Computed values

r2SCAN+SOC run on InGa2Al3Sb6 (P3m1), +1% biaxial strain in the (11-20) plane finished: strain-induced change in total energy = 2.078 meV/atom, avg. in-plane stress (+ = tension) = 1.091 GPa
SevenNet-0 (machine-learned potential) run on B20 PtAl (P213, #198), shear strain of +1.5% between the [110] and [001] directions finished: strain-induced change in total energy = 0.354 meV/atom, shear stress σs = 0.510 GPa
PBEsol run on Mg2SSe (I-42d), -3% biaxial strain in the (001) plane finished: strain-induced change in total energy = 6.692 meV/atom, avg. in-plane stress (+ = tension) = -1.525 GPa
PET-OMat-S (machine-learned potential) run on InBi (P4/nmm, #129), shear strain of +1.5% between the [100] and [001] directions finished: strain-induced change in total energy = 0.407 meV/atom, shear stress σs = 0.271 GPa
r2SCAN run on Na2HgSe2 (I4/mmm, #139), +1.6% (001) biaxial strain finished: strain-induced change in total energy = 2.316 meV/atom, avg. in-plane stress (+ = tension) = 0.754 GPa
rev-vdW-DF2 run on LuMgNO (P4/mmm), +3% biaxial strain in the (110) plane finished: strain-induced change in total energy = 22.62 meV/atom, avg. in-plane stress (+ = tension) = 9.478 GPa
r2SCAN run on B2PSb (R3m), +2% uniaxial strain along [11-20] finished: strain-induced change in total energy = 4.776 meV/atom, applied uniaxial stress (σ > 0 for tension) = 5.063 GPa
PBEsol run on Ge2STe (Cm, #8), +1.5% (100) biaxial strain finished: strain-induced change in total energy = 3.090 meV/atom, avg. in-plane stress (+ = tension) = 1.412 GPa
PBEsol run on Sc2AlGaN4 (C2/m), +2.4% biaxial strain in the (001) plane, other dimensions held finished: strain-induced change in total energy = 17.85 meV/atom, avg. in-plane stress (+ = tension) = 11.20 GPa
LDA run on AgSnGaF6 (P312), -3% biaxial strain in the (11-20) plane, other dimensions held finished: strain-induced change in total energy = 11.41 meV/atom, avg. in-plane stress (+ = tension) = -4.266 GPa
PBEsol run on Y2AlInO6 (Cm, #8), -2% (100) biaxial strain finished: strain-induced change in total energy = 8.888 meV/atom, avg. in-plane stress (+ = tension) = -5.714 GPa
mBEEF run on YScAl2N4 (P2/m, #10), (001) plane strained biaxially by +3.6%, remaining dimensions unchanged finished: strain-induced change in total energy = 42.60 meV/atom, avg. in-plane stress (+ = tension) = 17.25 GPa
PBEsol run on ZnCdSn3O8 (Cm, #8), ε_[010] = +1%, uniaxial finished: strain-induced change in total energy = 0.909 meV/atom, applied uniaxial stress (σ > 0 for tension) = 2.231 GPa
r2SCAN run on YHOSe (P21/m), -3% biaxial strain in the (001) plane finished: strain-induced change in total energy = 13.52 meV/atom, avg. in-plane stress (+ = tension) = -4.391 GPa
r2SCAN+D3(BJ) run on Li3Sb (Fm-3m), +3.6% shear strain between [110] and [001] finished: strain-induced change in total energy = 3.817 meV/atom, shear stress σs = 2.007 GPa
r2SCAN run on WO3 (P21/c, #14), shear strain of +2.4% between the [001] and [010] directions finished: strain-induced change in total energy = 1.273 meV/atom, shear stress σs = 1.226 GPa
AM05 run on ZrGeO4 (Cmmm, #65), +1.6% (010) biaxial strain finished: strain-induced change in total energy = 10.52 meV/atom, avg. in-plane stress (+ = tension) = 9.411 GPa
LDA run on SnMgSe2 (P63mc, #186), ε_[1-100] = +1.6%, uniaxial finished: strain-induced change in total energy = 0.537 meV/atom, applied uniaxial stress (σ > 0 for tension) = 0.446 GPa
PBEsol run on MgHgGe2As4 (I-4, #82), +2.4% axial strain along [001] at fixed cross-section finished: strain-induced change in total energy = 3.303 meV/atom, applied uniaxial stress (σ > 0 for tension) = 1.758 GPa
SevenNet-l3i5 (machine-learned potential) run on In3Al2AsSb4 (R3m), -1.5% biaxial strain in the (0001) plane, other dimensions held finished: strain-induced change in total energy = 4.639 meV/atom, avg. in-plane stress (+ = tension) = -1.567 GPa
SevenNet-l3i5 (machine-learned potential) run on wurtzite CdTe (P63mc), +2% biaxial strain in the (11-20) plane finished: strain-induced change in total energy = 4.607 meV/atom, avg. in-plane stress (+ = tension) = 1.013 GPa
r2SCAN run on TlSbF4 (C2, #5), +2% (001) biaxial strain finished: strain-induced change in total energy = 1.056 meV/atom, avg. in-plane stress (+ = tension) = 0.433 GPa
PBEsol run on CaBi2SnO6 (R3, #146), +1% axial strain along [11-20] at fixed cross-section finished: strain-induced change in total energy = 0.740 meV/atom, applied uniaxial stress (σ > 0 for tension) = 1.607 GPa
PET-OMAD-S (machine-learned potential) run on BiNbO4 (Cmc21, #36), (001) plane strained biaxially by +2%, remaining dimensions unchanged finished: strain-induced change in total energy = 8.518 meV/atom, avg. in-plane stress (+ = tension) = 4.833 GPa
LDA run on rock salt BaO, +1% (001) biaxial strain finished: strain-induced change in total energy = 2.008 meV/atom, avg. in-plane stress (+ = tension) = 1.655 GPa
GFN1-xTB (tight binding) run on GeSi7 (Pmm2, #25), ε_[001] = +3%, uniaxial finished: strain-induced change in total energy = 5.475 meV/atom, applied uniaxial stress (σ > 0 for tension) = 2.685 GPa
LAK run on CsBe4P3 (P4/mmm), +1% uniaxial strain along [100] finished: strain-induced change in total energy = 0.824 meV/atom, applied uniaxial stress (σ > 0 for tension) = 1.548 GPa
rev-vdW-DF2 run on SiC (P-6m2, #187), -3% axial strain along [0001] at fixed cross-section finished: strain-induced change in total energy = 1.572 meV/atom, applied uniaxial stress (σ > 0 for tension) = -1.113 GPa
LDA run on CdMg4O5 (I-4m2, #119), shear strain of +4.5% between the [001] and [100] directions finished: strain-induced change in total energy = 4.601 meV/atom, shear stress σs = 2.640 GPa
PET-OMat-S (machine-learned potential) run on Bi2O2S (P-3m1, #164), (0001) plane strained biaxially by +2%, remaining dimensions unchanged finished: strain-induced change in total energy = 9.087 meV/atom, avg. in-plane stress (+ = tension) = 3.729 GPa
r2SCAN+D3(BJ) run on 2H-WS2 (P63/mmc), +3.38% shear strain between [11-20] and [0001] finished: strain-induced change in total energy = 1.053 meV/atom, shear stress σs = 0.535 GPa
PET-OMat-S (machine-learned potential) run on Sr2Ru2NiIrAs4 (C222, #21), -2.4% (010) biaxial strain finished: strain-induced change in total energy = 9.386 meV/atom, avg. in-plane stress (+ = tension) = -3.291 GPa